The (101) surface of tetragonal WFe5Al4 intermetallic [P4/mmm] (11.3 Å thick) was studied in BEEF-vdW, where its DOS near EF (about ±0.2 eV) equals 0.836 states/eV per atom, its spin polarisation in the vicinity of the Fermi level equals -30.58 % and its largest atomic spin magnetic moment equals 2.666 μB.
Within r2SCAN meta-GGA, a film, in (001) orientation, of titanium arsenide (Ti2As) (~14 Å thick, outermost Ti replaced by V) is found to have a DOS near EF (about ±0.2 eV) of 0.734 states/eV per atom.
The (100) surface of monoclinic Hf5In2 intermetallic [C2/m] (6.3 Å thick) was studied in r2SCAN meta-GGA, where its DOS near EF (about ±0.2 eV) equals 1.021 states/eV per atom.
Within r2SCAN meta-GGA, the (101) surface of tetragonal BaMgAu intermetallic [P4/nmm] (4.0 Å thick) (remark: doubtful) is found to have a DOS near EF (about ±0.2 eV) of 0.547 states/eV per atom.
Within r2SCAN meta-GGA, the (11-20) surface of RhCoPt2 [R-3m] (9.4 Å film) is found to have a DOS near EF (about ±0.2 eV) of 1.125 states/eV per atom, a spin polarisation in the vicinity of the Fermi level of -34.58 % and a largest atomic spin magnetic moment of 2.277 μB.
The (110) surface of orthorhombic NbMoPd4 intermetallic [Pmmm] (4.5 Å thick) was studied in r2SCAN meta-GGA, where its DOS near EF (about ±0.2 eV) equals 0.780 states/eV per atom.
The (10-10) surface of LaRu2NiGa4 [R-3m] (3.6 Å film) was studied in GGA-PBEsol, where its DOS near EF (about ±0.2 eV) equals 0.522 states/eV per atom.
tetragonal HfPd4In3 intermetallic [I4/mmm] was studied in HSE06 hybrid DFT, where its DOS near EF (about ±0.2 eV) equals 0.205 states/eV per atom.
Within HSEsol, the (100) surface of tetragonal Pd8Au intermetallic [I4/mmm] (8.3 Å thick) is found to have a DOS near EF (about ±0.2 eV) of 1.058 states/eV per atom.
The (11-20) surface of Ti4GaAlN2 [P-6m2] (4.5 Å film) was studied in HSE06 hybrid DFT, where its DOS near EF (about ±0.2 eV) equals 0.236 states/eV per atom.
monoclinic Co2Pt4CuAl intermetallic [Cm] was studied in GGA-PBEsol, where its DOS near EF (about ±0.2 eV) equals 1.003 states/eV per atom, its spin polarisation in the vicinity of the Fermi level equals -53.39 % and its largest atomic spin magnetic moment equals 1.756 μB.
a cubic NiSeS(001) slab [P213] (11.3 Å thick) was studied in r2SCAN+rVV10, where its DOS near EF (about ±0.2 eV) equals 0.646 states/eV per atom.